Calculated properties

When RbNaCdTe2 (space group I-4m2) is calculated with HSE06 hybrid DFT, the calculated direct gap E$_{g}$,dir is 1.848 eV.
When CsLiI2 (space group P4/nmm) (-3% uniaxial strain along [001]) is calculated with HSE06 hybrid DFT, the calculated direct gap E$_{g}$,dir is 5.174 eV.
When Mg2SeTe (space group P3m1) (at 6 GPa) is calculated with revPBE0, the calculated direct gap E$_{g}$,dir is 3.655 eV.
We ran HSE06 hybrid DFT on BaCaBeSb$_{2}$ (space group Cmc2$_{1}$, No. 36) (pressure: 0.5 GPa) and found that its calculated direct gap E$_{g}$,dir is 0.813 eV.